With rVV10, we obtain for Sr2TeI2 (P-3m1) (-1% biaxial strain in the (0001) plane) (remark: without LO-TO splitting) a highest phonon wavenumber at q = 0 (without LO–TO splitting) of 152 cm-1.